DFT results

| Formula | System | Functional | Remark | Transition-state destabilisation relative to the clean surface, both energies referenced to the gas (positive = less stable) [eV] |
|---|---|---|---|---|
| reaction MoCp(CO)2(NO)* → MoCp(CO)2* + NO* on Mo(321) precovered with 6.6 CO per nm² | 1.67 nm² cell | r2SCAN+rVV10//rev-vdW-DF2 | the same calculation in rev-vdW-DF2 missed its lab check on clean surfaces' barriers; the saddle has no imaginary mode on a rigid slab; the layer rearranges into a higher form than its reference, and a lower one may exist; the clean surface's value is doubtful | 1.88 |
| reaction Rh(hfac)(CO)2* + O* → Rh(CF3C(O)CC(CF3)O)(CO)2* + OH* on Rh(211) precovered with 5.6 O per nm² | 1.78 nm² cell, hfac: hexafluoroacetylacetonate | RPBE//rev-vdW-DF2 | it binds differently on the clean surface; the clean surface's cell may differ in width | 2.67 |